Cu (space group Fm-3m), atomic Br adsorbate on the (111)-oriented surface, Br at the A-type step, bound to 2 step-edge Cu, unreconstructed vicinal (557) surface, terrace width 12.4 Å, one Br per 7.6 Å of step length; r2SCAN+rVV10 on rescaled PBEsol geometries (remark: not checked against measurements); energy relative to the most stable terrace site: -0.25 eV
NiAl (space group Pm-3m), adsorbed atomic N on the (110) surface, unreconstructed, with the step along [1-11], on the vicinal (5 4 -1) surface with terraces 10.5 Å wide, one N per 9.9 Å of step, with N in the terrace's middle, bonded to 2 Al of the terrace and 2 Ni of the terrace; PBEsol (remark: not checked against measurements); energy relative to the most stable terrace site: 0.14 eV